tungsten nickel silicide (WNiSi) (space group Pnma, orthorhombic) / DFT (r2SCAN) / computed band gap with spin-orbit coupling 0.00 eV
intermetallic HfPd$_6$Sn (space group P4/mmm, tetragonal) / DFT (r2SCAN) / computed band gap with spin-orbit coupling 0.00 eV